Computed values

## Hf3Rh2NiGa3 (P-62m), (10-10)-oriented surface, slab thickness = 6.1 Å
PBEsol results
surface energy: 2.29 J/m²

## TaW2Mo8 (C2/m), (110)-oriented surface, slab thickness = 8.3 Å
PET-OMat-S (machine-learned potential) results
surface energy: 3.12 J/m²

## Au8Ge (I4/mmm), (110)-oriented surface, slab thickness = 12.3 Å
r2SCAN results
surface energy: 0.98 J/m²

## CdZn2S3 (Cc), (010) surface, 17.6 Å film
Stillinger-Weber (force field) results
surface energy: 1.06 J/m²

## MgLaAgIn (F-43m), (110)-oriented surface, slab thickness = 10.3 Å
HSE06 results
remark: doubtful: it includes the strain energy of another functional's geometry
surface energy: 0.85 J/m²

## ordered InP0.5Sb0.5 (Cm), (010)-oriented surface, slab thickness = 8.8 Å
HSE06 results
surface energy: 0.47 J/m²

## Ca3Mg3In2 (P-62m), (10-10)-oriented surface, slab thickness = 13.9 Å
r2SCAN results
surface energy: 0.86 J/m²

## TlCrOsO6 (P312), (11-20) surface, 7.6 Å film
PBEsol results
surface energy: -0.05 J/m²